Calculated properties

We ran PBEsol on reidite (zirconium silicate) (I41/a) and found that its formation energy is -3.2 eV/atom. Experiment gives ZrSiO4 (zircon, I41/amd) a formation enthalpy of -2031.5 kJ/mol (298 K).
We ran PBEsol on CsCl-type cobalt aluminide and found that its volume is 11 Å³/atom.
We ran LDA on A15 niobium-tin (Pm-3n) (remark: doubtful: the average over energy may be far from the value at the Fermi level itself, and can even change the other way) and found that its density of states within about 0.4 eV of the Fermi level is 1.203 states/eV per atom.
When a two-dimensional (2D) nanosheet of monoclinic MoWO6 (Pm) (layer count 2) is calculated with rVV10, the mean electron effective mass is 0.56 m_e.
We ran r2SCAN on Mg3ZnO4 (Pm-3m) and found that its lattice constant a is 4.223 Å.
We ran HSE06@PBE on a two-dimensional (2D) nanosheet of rhombohedral Sn2HfS6 (R-3) (layer number N = 1) and found that its calculated smallest direct gap is 2.145 eV.
When a (001)-oriented surface of tetragonal silver(II) oxide (9.2 Å thick layer) is calculated with PBE, the work function is 4.8 eV.
We ran r2SCAN on tetragonal Ga4Sb2AsP (P-42m) and found that its density is 5.216 g/cm³, its mean distance to the nearest neighbour is 2.481 Å, its lattice constant a is 5.841 Å, its lattice constant c is 5.863 Å, its mean distance from As to its 4 nearest neighbours is 2.495 Å and its mean distance from Sb to its 4 nearest neighbours is 2.608 Å.
We ran PW91 on scheelite-type barium tungstate (remark: doubtful: it includes the strain energy of another functional's geometry) and found that its formation energy is -2.7 eV/atom. In the lab, it shows a formation enthalpy of -407 kcal/mol (298 K).
When the Si(Ga) defect (site 7 of 8) in trigonal Ga8Se5S3 (P3m1) (substituted fraction x = 1/24) is calculated with PBE+D3(BJ), the substitution energy is 1.7 eV.
When the As(In)⁰ defect (site 4 of 4) in monoclinic In7P5As2 (Cm) (28-atom supercell) is calculated with PBEsol, the mean outward shift of the defect site's first shell of neighbours is -0.024 Å and the largest shift of a host atom is 0.043 Å.
When the Si(Zr) defect in monoclinic zirconia (substituted fraction x = 1/8) is calculated with SevenNet-0 (machine-learned potential), the substitution energy is 3.7 eV.